Computed values

tetragonal ordered Zn₀.₅Hg₀.₅La₂Se₄ (I4̄) | GGA-PBE | calculated band gap 1.45 eV
GeYInSe4 (I-4m2) | LAK | calculated band gap 0.00 eV
tetragonal ordered Hf₀.₇₅Ti₀.₂₅O₂ (P4̄m2), external pressure of 4 GPa | GLLB-SC | calculated band gap 4.24 eV
tetragonal ordered Hf₀.₄Ti₀.₆N (I4/mmm) | r²SCAN | calculated band gap 0.00 eV